DFT results

compound  case  functional  remark  kinetic energy of the fragment of 1 Al and 1 Cl along the normal (at 5.74 fs) [eV]  kinetic energy of the fragment of 1 Al and 1 Cl along the normal (at 11.6 fs) [eV]  kinetic energy of the fragment of 1 Al and 1 Cl along the normal (at 17.66 fs) [eV]  kinetic energy of the fragment of 1 Al and 1 Cl along the normal (at 24 fs) [eV]  kinetic energy of the fragment of 1 Al and 1 Cl along the normal (at 30.71 fs) [eV]  kinetic energy of the fragment of 1 Al and 1 Cl along the normal (at 39.05 fs) [eV]
rearranged form of amorphous Al2O3 with OH, then modified (OH replaced by Cl: 5.4 per nm²)  recoil ejection of AlCl from the surface, kick along the outward normal to the group fragment of 1 Al and 1 Cl as a whole with ligands that it shared with its neighbours, which has 3 Al-O and 1 Cl-Al bonds to the surface and whose Al lies 3.80 Å below the highest atom, 1.11 nm² cell at 0 K, one trajectory after a recoil of 28.84 eV  r2SCAN molecular dynamics  a learned potential made the glass  27.08  23.70  20.21  17.04  14.30  12.32